Computed values

With DFT (r2SCAN), we obtain for Hf3Zr2Ge4 [P2_1/c, #14] a Ge 4p PDOS per atom integrated over occupied states of 3.0 and a centroid of the occupied Ge 4p PDOS (EF = 0) of -3.13 eV.
With DFT (r2SCAN), we obtain for La4CS3 [P2/c] a C-site Vzz of -0.11 ×10²¹ V/m² and a C-site field-gradient asymmetry parameter of 0.04.
With r²SCAN+U, we obtain for Bi2CuRhO6 [P2_1/c, #14] a μ0M of 0.001 T and a Fermi-level spin polarization of 54 %.
With hybrid DFT (HSE06), we obtain for Rb2Ag2SiS4 [C2/c] a calculated smallest valence-to-conduction band separation at the same k-point of 3.64 eV and a calculated band gap with SOC of 3.52 eV.
Calculations on Lu2NCl3 [C2/m, #12] with r²SCAN+rVV10 shifted to the HSE06 gap yield a refractive index n at 25° from [100] (λ = 589 nm) of 2.03, an index of refraction along b at a wavelength of 589 nm of 2.07 and an index of refraction at 589 nm for light polarized 55° from the c-axis of 2.09.
With DFT (r2SCAN), we obtain for Sc4Co3Ga16 [P4/mmm, #123] an interband contribution to ε2 at 0.5 eV of 32, an interband contribution to ε2 at 0.75 eV of 36, an interband contribution to ε2 at 1 eV of 44, an interband contribution to ε2 at 1.25 eV of 36, an interband contribution to ε2 at 1.5 eV of 36 and an interband contribution to ε2 at 2 eV of 29.
With DFT (r2SCAN), we obtain for Ti2AlB2 [P4/mbm, #127] an average atomic basin volume of titanium from Bader analysis of 9.4 Å3, an average atomic basin volume of aluminum from Bader analysis of 8.4 Å3 and an average atomic basin volume of boron from Bader analysis of 14.2 Å3.
Calculations on BaLa2Mg [P4mm] with DFT (r2SCAN) yield a minimum La–Mg interatomic distance of 3.43 Å, a shortest La–La distance of 3.66 Å and a minimum Ba–Mg interatomic distance of 3.76 Å.
Calculations on Nb6MnIn [Pm-3, #200] with DFT (r2SCAN) yield a local magnetic moment on Nb of -0.27 μ_B and a local magnetic moment on Mn of 3.38 μ_B.
Calculations on SnS [P2_12_12_1, #19] with r²SCAN+rVV10 yield a Sn 5s PDOS per atom integrated over occupied states of 1.8, an occupied Sn 5s band centre relative to the VBM of -5.43 eV, a Sn 5p PDOS per atom integrated over occupied states of 1.8, a S 3p PDOS per atom integrated over occupied states of 4.6 and an occupied S 3p band centre relative to the VBM of -2.89 eV.
With DFT (r2SCAN), we obtain for Ti8NiPd3 [P4/mmm, #123] an incompressibility of 152 GPa.
With r²SCAN+rVV10 shifted to the HSE06 gap, we obtain for Ho(NO3)3 [P2_1/c, #14] (remark: 4f levels left out) an energy at which direct absorption first reaches 1 per micrometre of 5.53 eV, a calculated absorption threshold measured from the band-gap energy of 0.17 eV, an energy at which direct absorption first reaches 10 per micrometre of 6.16 eV, an α_dir(589 nm) of 0.00 per μm and an ideal solar cell efficiency for a 0.5 μm thick absorber with direct absorption only of 0.0 %.
Calculations on La2NbO5 [Pnma, #62] with DFT (r2SCAN) yield a plasma energy of 0.38 eV, a √⟨v_F²⟩ of 0.78 ×10⁵ m/s, a bulk resistivity × electron mean free path of 291 ×10⁻¹⁶ Ω m², a ħω_p,min of 0.22 eV, a maximum Drude plasma frequency of 0.48 eV and a best-axis ρλ of 225 ×10⁻¹⁶ Ω m².
Calculations on Cs3LaNd2Se6 [C2/m, #12] with r²SCAN+rVV10 yield a me* (DOS) of 1.3 m₀, a NC (300 K) of 3.5e+19 cm^-3, an energy distance from the lowest conduction band to the next of 0.33 eV, a hole effective mass mh* of 0.90 m₀, a hole density-of-states effective mass of 1.7 m₀ and an effective density of states at the valence band edge at 300 K of 5.8e+19 cm^-3.
Calculations on NaSrFeF6 [P212121] with r²SCAN+U yield an average atomic basin volume of sodium from Bader analysis of 8.2 Å3, an average atomic basin volume of strontium from Bader analysis of 17.2 Å3, an average atomic basin volume of iron from Bader analysis of 7.2 Å3 and an average atomic basin volume of fluorine from Bader analysis of 16.0 Å3.
Calculations on B2 ScZn [Pm-3m, #221] with DFT (r2SCAN) yield an unscreened Drude plasma frequency ħω_p of 4.76 eV, a lowest bulk plasmon energy of 13.42 eV, a fraction of incident sunlight absorbed by an opaque specimen of 49 %, a VLT (10 nm film) of 29 % and an average interband contribution to Im(ε) in the 800–2500 nm range of 8.6.
With DFT (r2SCAN), we obtain for Ag10Ge3S11 [P-1, #2] a cell volume per atom of 21.0 Å3/atom.
Calculations on Ta6RhPt [Pm-3] with DFT (r2SCAN) yield a D(EF) of 0.73 per eV per atom.
Calculations on TlCrBr4 [C2/c] with r²SCAN+U+rVV10 yield a Tl 6s PDOS per atom integrated over occupied states of 2.0, an occupied Tl 6s band centre relative to the VBM of -3.81 eV, a Tl 6p PDOS per atom integrated over occupied states of 0.8, a Cr 3d PDOS per atom integrated over occupied states of 4.5, an occupied Cr 3d band centre relative to the VBM of -2.58 eV and a Br 4p PDOS per atom integrated over occupied states of 5.4.
With r²SCAN+rVV10, we obtain for Ba3Ga2Sb4 [C2/c, #15] a ∂Eg/∂p of -16.2 meV/GPa, a calculated bandgap volume deformation potential αV of 0.56 eV, a calculated slope of the minimum direct gap vs. ln(V/V0) of 0.34 eV and a B of 34.7 GPa.
Calculations on Fe5Sn7 [I4mm] with DFT (r2SCAN) yield a Fe 3d PDOS at EF (states/eV/Fe atom) of 0.63, a Sn 5s PDOS at EF (states/eV/Sn atom) of 0.081 and a Sn 5p PDOS at EF (states/eV/Sn atom) of 0.29.
With r²SCAN+rVV10, we obtain for CsRb4KSb2 [P-6m2] a me* (DOS) of 0.17 m₀, a NC (300 K) of 1.8e+18 cm^-3, an energy distance from the lowest conduction band to the next of 2.04 eV, a hole effective mass mh* of 2.7 m₀, a hole density-of-states effective mass of 5.6 m₀ and an effective density of states at the valence band edge at 300 K of 3.3e+20 cm^-3.
Calculations on TlCeAlS4 [P2_1/m, #11] with r²SCAN+rVV10 yield a distance to the convex hull of 82 meV atom⁻¹, a cohesive energy (E_coh) of 4.65 eV per atom, a density of 4.82 g/cm³ and a ΔEf with SOC of -1.381 eV per atom.
Calculations on Sr2Pt3Al4Si [P-4m2, #115] with DFT (r2SCAN) yield a cell volume per atom of 19.7 Å3/atom.
Calculations on Tl2NdSmSe4 [P2/m] with r²SCAN+rVV10 yield an occupied Se 4p band centre relative to the VBM of -2.54 eV.
With r²SCAN+rVV10, we obtain for BaAgAmS3 [C2/m, #12] a N(EF) including spin-orbit coupling of 0.44 per eV per atom.
Calculations on C7H9Cl3GaN [P-1] with r²SCAN + spin-orbit coupling yield a spin splitting of the valence band of 0.00 meV, a spin-splitting parameter α of the valence band of 0.00 eV Å, a conduction-band spin splitting of 0.00 meV and a spin-splitting parameter α of the conduction band of 0.00 eV Å.
Calculations on RuTa3S8 [Imm2, #44] with r²SCAN+rVV10 yield a cell volume per atom of 18.9 Å3/atom.
Calculations on NbCoB [P-62m, #189] with DFT (r2SCAN) yield a plasma energy of 2.52 eV, a √⟨v_F²⟩ of 2.84 ×10⁵ m/s, a bulk resistivity × electron mean free path of 22.8 ×10⁻¹⁶ Ω m², a ħω_p,min of 1.64 eV, a maximum Drude plasma frequency of 3.70 eV and a best-axis ρλ of 10.6 ×10⁻¹⁶ Ω m².
Calculations on Ti4SnON2 [P-6m2, #187] with DFT (r2SCAN) yield a cell volume per atom of 12.0 Å3/atom.
With DFT (r2SCAN), we obtain for Pd8Pt [I4/mmm] a modulus of elasticity in shear of 58.9 GPa, an E-modulus of 160 GPa, a negative ratio of transverse to axial strain of 0.36, a density of 12.9 g/cm³, a B of 193 GPa and a universal anisotropy index A^U of 0.74.
Calculations on Cu2OsCl6 [R-3] with hybrid DFT (HSE06) yield a calculated Eg of 1.05 eV.